HSE03 gives Sb_{As} in vanadium palladium arsenide VPd5As (space group P4/mmm) (1 out of 4) a D(E) averaged from about 0.4 eV below to about 0.4 eV above EF of 0.284 states/eV per atom, a near-EF spin polarization of 35.38 %, a total spin moment per cell of 8.259 μB and a largest atomic spin magnetic moment of 2.029 μB. r²SCAN+rVV10 gives Zn_{Ni} in Ir2CoNi intermetallic (space group I4/mmm) (1 out of 8) a D(E) averaged from about 0.4 eV below to about 0.4 eV above EF of 1.002 states/eV per atom, a near-EF spin polarization of 3.94 % and a largest atomic spin magnetic moment of 2.250 μB. r2SCAN gives N_{i}^{0} in chromium titanium niobium nitride CrTi2NbN4 (space group R3m) (32-atom supercell) a D(E) averaged from about 0.4 eV below to about 0.4 eV above EF of 0.354 states/eV per atom, a near-EF spin polarization of 10.07 % and a largest atomic spin magnetic moment of 2.347 μB. r2SCAN predicts that K_{Sr} in Sr2Pd4In3Ga intermetallic (space group P-4m2) (1 out of 8) has a D(E) averaged from about 0.4 eV below to about 0.4 eV above EF of 0.456 states/eV per atom. r²SCAN+SOC gives a neutral Zr vacancy (site 3 of 3) in HfZr3 (space group Pmm2) (32-atom cell) a D(E) averaged from about 0.4 eV below to about 0.4 eV above EF of 0.950 states/eV per atom. r²SCAN+D3(BJ)-ATM gives O substituting for N (site 1 of 2) in Zr4N3 (space group P-1) (1 in 12) a D(E) averaged from about 0.4 eV below to about 0.4 eV above EF of 0.381 states/eV per atom. r²SCAN+SOC gives a neutral Bi vacancy (site 1 of 2) in Sc4AsBi3 (space group Cmmm) (32-atom cell) a D(E) averaged from about 0.4 eV below to about 0.4 eV above EF of 0.424 states/eV per atom. r2SCAN gives TiTaNb2N4 (space group P4mm) a D(E) averaged from about 0.4 eV below to about 0.4 eV above EF of 0.423 states/eV per atom. PBEsol gives I substituting for Te (next to 3 Ge and 3 Te) in GeSb2Te4 (space group R-3m) (1 in 16) a D(E) averaged from about 0.4 eV below to about 0.4 eV above EF of 0.459 states/eV per atom. HSE06 predicts that V_{O}^{0} (4-fold site) in barium titanium oxide BaTi4O6 (space group P4/mmm) (33-atom supercell) has a D(E) averaged from about 0.4 eV below to about 0.4 eV above EF of 0.340 states/eV per atom. BEEF-vdW gives Cd_{Ni} in epsilon-FeSi-type nickel monosilicide (1 out of 16) (remark: doubtful: the average over energy may be far from the value at the Fermi level itself, and can even change the other way) a D(E) averaged from about 0.4 eV below to about 0.4 eV above EF of 0.415 states/eV per atom. AM05 predicts that Pt3Al (space group I4/mcm) has a D(E) averaged from about 0.4 eV below to about 0.4 eV above EF of 0.510 states/eV per atom.